Simulation summary

compound & case & functional & remark & result \\
\hline
InGaZnO4 (amorphous) & Ga atom (bonded to 5 O; 3.45 Å from the defect) at an O vacancy holding one H (charge -1; as H on metal; the missing O was bonded to 2 Ga and 1 Zn; nearest metals In at 2.0 Å, In at 2.1 Å, In at 2.4 Å, Ga at 2.8 Å and Ga at 3.5 Å) & HSE06 on r²SCAN geometries & such values missed their lab check; a learned potential made the glass; it may ionize in a larger cell; metals trap two of the electrons, and in HSE06 such forms are almost never as stable as charge +1 & ⁷¹Ga NMR quadrupolar coupling parameter C_Q -13.8 MHz \\
non-crystalline In–Ga–Zn oxide with [In]:[Ga]:[Zn] = 1:3:2 & Ga atom (bonded to 5 O at 1.86 to 2.11 Å), no defects, quench #3 & r²SCAN with semicore states & such values missed their lab check; a learned potential made the glass; the sign means little, as η is near 1 & ⁷¹Ga NMR quadrupolar coupling parameter C_Q -12.3 MHz \\
non-crystalline Ga-Zn oxide of metal composition Ga:Zn = 1:2 & Ga atom (bonded to 4 O; 3.10 Å from the defect) at interstitial H (charge -1; as a hydroxyl; nearest metals Ga at 2.4 Å, Zn at 2.5 Å, Zn at 2.5 Å, Zn at 2.6 Å and Zn at 3.0 Å) & r²SCAN & such values missed their lab check; a learned potential made the glass; it may ionize in a larger cell; metals trap two of the electrons, and in HSE06 such forms are almost never as stable as charge +1 & ⁷¹Ga NMR quadrupolar coupling parameter C_Q 20.6 MHz; quadrupolar asymmetry parameter η_Q 0.55 \\
Ga2O3 (amorphous) & Ga atom (bonded to 6 O; to 5 O without the defect; 3.87 Å from the defect) at an O vacancy holding two H (charge +2; as one H on metal and a hydroxyl; the missing O was bonded to 3 Ga; nearest metals Ga at 1.8 Å, Ga at 1.9 Å, Ga at 2.2 Å, Ga at 2.8 Å and Ga at 2.9 Å) & r²SCAN & such values missed their lab check; a learned potential made the glass & ⁷¹Ga NMR quadrupolar coupling parameter C_Q 23.2 MHz; quadrupolar asymmetry parameter η_Q 0.57 \\
non-crystalline In–Ga–Zn oxide with [In]:[Ga]:[Zn] = 2:1:1 & Ga atom (bonded to 4 O and 1 H; to 5 O without the defect; 1.71 Å from the defect) at interstitial H (charge -1; as H on metal; nearest metals Ga at 1.7 Å, Ga at 1.7 Å, Ga at 2.8 Å, Ga at 3.1 Å and Zn at 3.3 Å) & HSE06 on r²SCAN geometries & such values missed their lab check; a learned potential made the glass; usually not the lowest form at this charge & ⁷¹Ga NMR quadrupolar coupling parameter C_Q 12.6 MHz \\
non-crystalline Ga-Zn oxide of metal composition Ga:Zn = 2:1 & Ga atom (bonded to 4 O; 3.96 Å from the defect) at interstitial H (charge +1; as a hydroxyl; nearest metals Ga at 2.4 Å, Zn at 2.5 Å, Ga at 2.7 Å, Ga at 2.8 Å and Zn at 2.8 Å) & HSE06 on r²SCAN geometries & such values missed their lab check; a learned potential made the glass & ⁷¹Ga NMR quadrupolar coupling parameter C_Q -8.7 MHz \\
non-crystalline In–Ga–Zn oxide with [In]:[Ga]:[Zn] = 3:1:2 & Ga atom (bonded to 4 O; 3.26 Å from the defect) at interstitial H (charge -1; as H on metal; nearest metals Zn at 1.8 Å, In at 1.9 Å, In at 2.8 Å, Zn at 3.1 Å and Ga at 3.3 Å) & r²SCAN & such values missed their lab check; a learned potential made the glass; usually not the lowest form at this charge; the sign means little, as η is near 1 & ⁷¹Ga NMR quadrupolar coupling parameter C_Q 13.9 MHz; quadrupolar asymmetry parameter η_Q 0.92 \\
non-crystalline In–Ga–Zn oxide with [In]:[Ga]:[Zn] = 1:3:6 & Ga atom (neighbours O at 1.86, 1.90 and 1.91 Å; H at 1.59 Å; nearest metal Zn at 2.90 Å; 1.59 Å from the defect) at an O vacancy holding two H (charge +2; as one H on metal and a hydroxyl; the missing O was bonded to 1 Ga and 3 Zn; nearest metals Ga at 1.8 Å, Zn at 2.1 Å, Zn at 2.3 Å, Zn at 2.8 Å and Zn at 3.3 Å) & r²SCAN & such values missed their lab check; a learned potential made the glass; the structure isn't a minimum in HSE06 & ⁷¹Ga NMR quadrupolar coupling parameter C_Q -11.1 MHz; quadrupolar asymmetry parameter η_Q 0.38 \\